Simulation summary

harmonic transition-state theory on optB88-vdW//rev-vdW-DF2 predicts that the elementary step MoO(NH₃)Cl₄* → MoO(HCl)(NH₂)Cl₃* on β-Mo₂N(001) with Mo/N termination (remark: the same calculation in rev-vdW-DF2 missed its lab check on barriers) has a log10 of the forward rate constant in s⁻¹ (200 °C) of -6.7, a log10 of the forward rate constant in s⁻¹ (300 °C) of -3.6 and a log10 of the forward rate constant in s⁻¹ (400 °C) of -1.3.
r2SCAN predicts that the Σ3 (111)[11̄0] symmetric tilt CSL boundary in CsCl-type IrAl with Ir substituted by Al (Γ = 1/0.62 nm⁻² (antisite atoms)) (remark: not checked against measurements) has a segregation energy from a substitutional site in bulk IrAl (negative if bound) (most stable site) of -1.78 eV.
one-shot HSE06 on r²SCAN+rVV10 orbitals and geometries predicts that an isolated slab of 6 cation layers cleaved from bulk rutile TiO₂ (P42/mnm) along the (100) plane (nothing adsorbed on either face) (remark: not checked against measurements) has a surface energy (mean of both faces) of 0.75 J/m².
transition-state theory on PBE0-D3(BJ) gives the gas-phase reaction GaH2(hmds) → GaH + SiMe3(NHSiMe3) (hmds: bis(trimethylsilyl)amido) (remark: not checked against measurements) a log10 of the high-pressure rate constant in s⁻¹ (200 °C) of -12.2, a log10 of the high-pressure rate constant in s⁻¹ (300 °C) of -7.7 and a log10 of the high-pressure rate constant in s⁻¹ (400 °C) of -4.6.
ωB97M-V//ωB97X-D3(BJ) predicts that the gas-phase dissociation SiH2(NHtBu)2 → SiH2(NHtBu) + NHtBu (remark: not checked against measurements) has a bond dissociation energy at 0 K of 4.36 eV.
r²SCAN+rVV10 gives the reaction [CHO2]* + MoO2Cl2 → Cl* + [CHO2]MoO2Cl* at a full inhibitor layer of HCOOH (bound by HCOOH → CHO2* + ½ H2; 5.6 per nm²) on clean TiN(100) (lateral cell area: 1.78 nm²) (remark: not checked against measurements; from a constrained structure, not a true saddle; the constraint may raise the top) a transition-state energy (relative to the separated reactants) of 0.20 eV and an activation barrier (from the adsorbed state) of 0.80 eV.
r²SCAN + T-matrix and Boltzmann transport gives interstitial Na (Naᵢ) in zinc-blende gallium monoarsenide (charge state +1, free-carrier scattering neglected, defect concentration 1 × 10²⁰ cm⁻³) (remark: this method missed its lab check on dopants that give free carriers; the defect's scattering is probably a little low) a lattice thermal conductivity at 200 K of 47.1 W/(m K), a lattice thermal conductivity at 400 K of 24.2 W/(m K) and a lattice thermal conductivity at 600 K of 16.2 W/(m K).
detailed balance with unit sticking on rev-vdW-DF2 gives H₂ adsorbed on the Co/Si-terminated CoSi(100) surface (remark: this method missed its lab check on binding energies) a log10 of the desorption rate constant in s⁻¹ (200 °C) of 8.5, a log10 of the desorption rate constant in s⁻¹ (300 °C) of 9.6 and a log10 of the desorption rate constant in s⁻¹ (400 °C) of 10.3.
HSE06+D3(BJ)//r²SCAN+rVV10 predicts that a 6-atom Mo nucleus on low-cristobalite SiO₂(101) carrying 4.9 Si-H surface species per nm² (lowest-energy structure found, unreacted with the surface) (remark: the same calculation in r2SCAN+rVV10 missed its lab check; rests on an intact structure that is metastable against reacting with the surface; the program warned about an electronic state) has a binding energy per atom against isolated adatoms (positive if bound) of 2.23 eV, a binding energy per atom against free atoms (positive if bound) of 2.61 eV and an energy to split into adsorbed clusters of 4 and 2 atoms of 3.69 eV.
ωB97X-D3(BJ) predicts that the gas-phase reaction MoO2Cl2 + C6H5OH → MoO2(OC6H5)Cl + HCl (second reactant: a molecular model of a phenolic hydroxyl; surface modeled: an oxidised carbon mask, or a resist) has a Mo-Cl distance (reacting bond in the first reactant) of 2.24 Å, a Mo-Cl Mayer bond order (reacting bond in the first reactant) of 1.00, a Hirshfeld charge on the Mo in the first reactant of 0.89 e, a H-O distance (reacting bond in the second reactant) of 0.96 Å and a H-O Mayer bond order (reacting bond in the second reactant) of 0.96.
B3LYP-D4/C-PCM predicts that the intermediate (IM) on the aqueous-phase pathway for Hf–O bond breaking by H₃PO₄ in the Hf(OH)₃-OHf(OH)₃ cluster model of HfO₂ (3 further explicit waters, etchant at 1 mol/L, a path on which the metal first binds the new group; at this point: with the bond whole and a new group other than water on the metal) has a Hf-O distance (bond to the leaving group) of 2.160 Å.
r2SCAN gives polar Pca2₁ HfO₂ containing Bi on 6.25% of cation sites together with compensating O-site vacancies on 1.56% of O sites (zero pressure, single Hf₃₀Bi₂O₆₃ SQS realization, uniform (no nucleation or domain walls) switching through the tetragonal phase) (remark: not checked against measurements; the tetragonal structure is distorted) a switching barrier of 84.8 meV per formula unit, an energy of the reversed state relative to the start, with the dopants left in place of 46.9 meV per formula unit and a spontaneous polarization (half the charge switched along c) of 46.3 μC/cm².
scalar-relativistic r²SCAN gives an isolated pair of neutral C and Ta atoms (lowest electronic state found, head-on collision, by centre-of-mass energy) (remark: not checked against measurements) a distance of closest approach (at 300 eV) of 0.636 Å, a distance of closest approach (at 1000 eV) of 0.4368 Å and a distance of closest approach (at 3000 eV) of 0.2902 Å.
r²SCAN-D4/SMD//B3LYP-D4 predicts that the aqueous oxidation of the Si-H bond of Si(OSiH3)3-H (a cluster model of silicon's native oxide) by H2O2 with HF (nonconcerted oxidation, 3 additional explicit H₂O, 1 M preformed etchant complex) (remark: this method missed its lab check; in ωB97M-V/SMD it lies below a neighboring minimum, so is no barrier from that side) has a Gibbs energy of the first transition state relative to the separated reactants (Si-O forms and H transfer, 25 °C) of 66.5 kJ/mol.
transition-state theory on optB88-vdW//r²SCAN+rVV10 gives the reaction HfCp2Me2 → Hf(C5H5)2Me* + Me* (HfCp2Me2 = bis(cyclopentadienyl)dimethylhafnium) at a full inhibitor layer of acetic acid (bound by AcOH → C2H3O2* + ½ H2; 7.4 per nm²) on clean W(110) (at a gas pressure of 10 Pa, in a 1.48 nm² simulation cell) (remark: not checked against measurements; from a constrained structure, not a true saddle; the final products' energy is unknown; with estimated vibrations) a log10 of the net rate per site in s⁻¹, ignoring competing reactions (150 °C) of -79.5, a log10 of the net rate per site in s⁻¹, ignoring competing reactions (250 °C) of -65.1 and a log10 of the net rate per site in s⁻¹, ignoring competing reactions (350 °C) of -55.2.
PBEsol predicts that monoclinic Ca₂Pt₂In [C2/c] (structure optimized with r2SCAN, axes chosen so that a > c > b) has a product ρλ of resistivity and mean free path (constant mean free path, from the conductivity's mean over directions) of 30.6 ×10⁻¹⁶ Ω m².